slab of Pca2_1 Hf₀.₅Zr₀.₅O₂(111) in contact on both sides with the (111) surface of short-circuited platinum electrodes, 4 cation planes thick, ordered alloy, fcc Pt strained to fit the film, abrupt single-domain model, polarization counted from cubic fluorite, at the interface that the polarization points toward / r²SCAN+rVV10 (remark: not checked against measurements; an electrode reconstructed) / interfacial Zr–Pt contact density (Zr in the film, Pt in the electrode) 13.3 per nm² / closest Zr(film)···Pt(electrode) contact 2.92 Å / average Zr(film)–Pt(electrode) contact distance 3.25 Å